compound	system	theory	remark	log10 reaction rate (s⁻¹ per free site, from the gas, 1 Torr, 100 °C)	log10 reaction rate (s⁻¹ per free site, from the gas, 1 Torr, 200 °C)	log10 reaction rate (s⁻¹ per free site, from the gas, 1 Torr, 300 °C)	log10 reaction rate (s⁻¹ per free site, from the gas, 1 Torr, 400 °C)	log10 of the rate constant (s⁻¹) for reaction from the adsorbed state at 100 °C	log10 of the rate constant (s⁻¹) for reaction from the adsorbed state at 200 °C
(101) surface of α-cristobalite SiO$_{2}$ with 4.9 Q³ silanols per nm²	reaction O-SiH3* + H2Se → O-SiH2(SeH)* + H2 (co-reactant's ligand exchange; following O-H* + SiH3(NiPr2) → O-SiH3* + HNiPr2; the grafted Si is bonded to one O of the surface), 1.63 nm² surface cell	transition-state theory on r²SCAN+rVV10	this method missed its lab check on barriers	-16.0	-12.4	-10.0	-8.3	-11.0	-6.4